Simulation summary

1. free-standing (001) slab of polar orthorhombic (Pca21) ZrO₂ with 8 cation layers, polar axis c, in-plane lattice relaxed, with areas as cut, bare, faces named by its polarization as cut: PBEsol on r²SCAN+rVV10 geometries (remark: not checked against measurements; the film left that phase as it relaxed, and what it became depends on the search) excess energy per surface area (mean of both faces, relative to the crystal) 1.160 J/m², energy relative to the bulk monoclinic (P21/c) phase 293.9 meV per cation, vacuum level at the polarization's positive face minus that at its negative face 0.00 eV
2. free-standing (001) slab of polar orthorhombic (Pca21) HfO₂ with 6 cation layers, polar axis c, with 2 H2O taken up on each face per 26 Å² cell, faces named by its polarization as cut: HSE06 on r²SCAN+rVV10 geometries (remark: not checked against measurements; the film left that phase as it relaxed, and what it became depends on the search) excess energy per surface area (mean of both faces, relative to the crystal and free H2O at 0 K) -0.101 J/m², energy relative to the bulk monoclinic (P21/c) phase and free H2O at 0 K 44.8 meV per cation
3. a free-standing (011) film of 8 cation layers cut from polar orthorhombic (Pca21) Hf0.5Zr0.5O2, polar axis c, Hf and Zr in alternate planes, bare, faces named by its polarization as cut: HSE06 on r²SCAN+rVV10 geometries (remark: not checked against measurements; the film left that phase as it relaxed, and what it became depends on the search) excess energy per surface area (mean of both faces, relative to the crystal) 1.239 J/m², energy relative to the bulk monoclinic (P21/c) phase 428.8 meV per cation, vacuum level at the polarization's positive face minus that at its negative face 0.00 eV